We ran PBE0-D3(BJ)/SMD//B3LYP-D4 on aqueous-phase silicon–nitrogen bond hydrolysis assisted by H$_3$PO$_4$ in silicon nitride modeled as the Si(NHSiH$_3$)(NH$_2$)$_2$-NHSiH$_3$ cluster (with 3 extra explicit water molecules and 1 M etchant, via an associative route) (remark: this method missed its lab check) and found that its Gibbs energy of the reactant complex relative to the separated reactants (25 °C) is -23.4 kJ/mol, its Gibbs energy of the first transition state relative to the separated reactants (Si-O forms, 25 °C) is 15.5 kJ/mol, its Gibbs energy of the first intermediate relative to the separated reactants (adduct, 25 °C) is -4.6 kJ/mol, its Gibbs energy of the second transition state relative to the separated reactants (H transfer, 25 °C) is -0.4 kJ/mol, its Gibbs energy of the second intermediate relative to the separated reactants (adduct, 25 °C) is 2.1 kJ/mol and its Gibbs energy of the third intermediate relative to the separated reactants (adduct, 25 °C) is -56.3 kJ/mol.

When the aqueous cleavage of the Si-O bond of Si(NH2)2(OH)-OSiH3 (a cluster model of silicon oxynitride) by HF (3 further explicit waters, etchant at 1 mol/L, associative path) is calculated with PBE0-D3(BJ)/SMD//B3LYP-D4 (remark: this method missed its lab check), the Gibbs energy of the reactant complex relative to the separated reactants (25 °C) is -8.6 kJ/mol, the Gibbs energy of the first transition state relative to the separated reactants (Si-O forms, 25 °C) is 26.4 kJ/mol, the Gibbs energy of the first intermediate relative to the separated reactants (adduct, 25 °C) is 1.6 kJ/mol, the Gibbs energy of the second transition state relative to the separated reactants (2 H transfers, 25 °C) is 8.7 kJ/mol, the Gibbs energy of the second intermediate relative to the separated reactants (adduct, 25 °C) is -5.6 kJ/mol and the Gibbs energy of the third transition state relative to the separated reactants (3 H transfers, 25 °C) is 3.0 kJ/mol.

We ran r2SCAN-D4/SMD//B3LYP-D4 on the aqueous cleavage of the Si-H bond of Si(GeH3)2(OH)-H (a cluster model of SiGe) by OH⁻ (3 further explicit waters, etchant at 1 mol/L, associative path) (remark: this method missed its lab check) and found that its Gibbs energy of the reactant complex relative to the separated reactants (25 °C) is -18.9 kJ/mol, its Gibbs energy of the first transition state relative to the separated reactants (Si-O forms and 2 H transfers, 25 °C) is 39.7 kJ/mol, its Gibbs energy of the first intermediate relative to the separated reactants (adduct, 25 °C) is 4.5 kJ/mol, its Gibbs energy of the second transition state relative to the separated reactants (Si-H breaks, 25 °C) is 36.0 kJ/mol, its Gibbs energy of the second intermediate relative to the separated reactants (with the bond broken and a new group on the center, 25 °C) is 15.1 kJ/mol and its Gibbs energy of the product complex relative to the separated reactants (25 °C) is -89.3 kJ/mol.

We ran ωB97M-V/SMD//B3LYP-D4 on the aqueous oxidation of the Ge-Si bond of Ge(SiH3)(OH)2-SiH3 (a cluster model of SiGe) by H2O2 with HF (3 further explicit waters, etchant at 1 mol/L, its parts already together, multistep oxidation) (remark: this method missed its lab check) and found that its Gibbs energy of the reactant complex relative to the separated reactants (25 °C) is 19.3 kJ/mol, its Gibbs energy of the first transition state relative to the separated reactants (Ge-F forms and 2 H transfers, 25 °C) is 40.7 kJ/mol, its Gibbs energy of the first intermediate relative to the separated reactants (adduct, 25 °C) is 37.7 kJ/mol, its Gibbs energy of the second transition state relative to the separated reactants (Si-F forms and Ge-F breaks, 25 °C) is 57.3 kJ/mol, its Gibbs energy of the second intermediate relative to the separated reactants (with the bond whole, 25 °C) is 46.7 kJ/mol and its Gibbs energy of the third transition state relative to the separated reactants (Ge-Si breaks and H transfer, 25 °C) is 60.5 kJ/mol.